DFT results

r2SCAN+rVV10 run on Ba4PuCl10 (I4/m) finished: Pu–Cl nearest-neighbor distance = 3.02 Å, Ba–Cl nearest-neighbor distance = 3.13 Å
r²SCAN run on Sc4P2Se (R-3m) finished: Sc–P nearest-neighbor distance = 2.60 Å, Sc–Se nearest-neighbor distance = 2.77 Å